According to r2SCAN+rVV10+SOC, the (100) facet of Hf2AlSi2 (Immm, #71) (d_slab = 7.7 Å) has a density of states within about 0.2 eV of the Fermi level of 0.529 states/eV per atom. At the optB88-vdW level, the (110) surface of Ba2GaSn6 (Fm-3m) (7.2 Å film) (remark: doubtful) shows a density of states within about 0.2 eV of the Fermi level of 0.554 states/eV per atom. At the r2SCAN level, the (100) facet of ZrZn2Sb (I-4m2, #119) (d_slab = 6.0 Å) shows a density of states within about 0.2 eV of the Fermi level of 0.447 states/eV per atom. At the HSE06 level, a (100) film of YbRu2Si2 (about 8 Å thick, with Co for the outermost Ru) shows a density of states within about 0.2 eV of the Fermi level of 0.344 states/eV per atom, a spin polarisation near the Fermi level of 1.39 % and a largest spin moment on one atom of 1.350 μB. At the r2SCAN level, the (110) facet of FeCo4 (I4/m, #87) (d_slab = 13.2 Å) shows a density of states within about 0.2 eV of the Fermi level of 0.790 states/eV per atom, a spin polarisation near the Fermi level of -66.61 % and a largest spin moment on one atom of 2.994 μB. According to SOGGA, Zr2Ge (P-62m, #189) has a density of states within about 0.2 eV of the Fermi level of 0.661 states/eV per atom. According to r2SCAN+SOC, ordered Hf0.2Zr0.8Zn (P4/mmm, #123) has a density of states within about 0.2 eV of the Fermi level of 0.223 states/eV per atom. At the v2-sregTM level, Sr2PbGe2 (Cmmm, #65) shows a density of states within about 0.2 eV of the Fermi level of 0.391 states/eV per atom.